Computed values

At the PET-OMat-S (machine-learned potential) level, tetragonal Ba2Co3Sb2O2 (I4/mmm) (remark: doubtful: it relaxed to a cell whose proportions differ from the given one's by over 8%) shows a bulk elastic modulus of 67 GPa.
At the PET-MAD-S 1.6 (machine-learned potential) level, tetragonal ZnTiN2 (I4_1/amd) shows a bulk elastic modulus of 203 GPa.
At the LDA level, ScNi2Zn (P4/mmm) shows a bulk elastic modulus of 164 GPa.
At the PET-OMat-S (machine-learned potential) level, tetragonal PtCdIn (P4/nmm) shows a bulk elastic modulus of 83 GPa.
At the PET-OMat-S (machine-learned potential) level, orthorhombic Zr2HgAl (Amm2) shows a bulk elastic modulus of 105 GPa.
At the LDA level, tetragonal Au5Al (P4/mmm) (remark: doubtful: it relaxed to a cell whose proportions differ from the given one's by over 8%) shows a bulk elastic modulus of 182 GPa.
At the SevenNet-l3i5 (machine-learned potential) level, tetragonal Zn5SeTe4 (I-4m2) shows a bulk elastic modulus of 48 GPa.
According to SevenNet-0 (machine-learned potential), orthorhombic Co6GaAl5 (Cmmm) has a bulk elastic modulus of 189 GPa.
According to PET-MAD-S 1.6 (machine-learned potential), BeCu2TiTe4 (I-4) has a bulk elastic modulus of 56 GPa.
At the MACE-MPA-0 (machine-learned potential) level, orthorhombic CuSiP2 (Ima2) shows a bulk elastic modulus of 90 GPa.
According to GGA-PBEsol, Ta2NbW5 (Cmmm) has a bulk elastic modulus of 277 GPa.
At the SevenNet-0 (machine-learned potential) level, hexagonal BaHgPb (P6_3/mmc) shows a bulk elastic modulus of 26 GPa.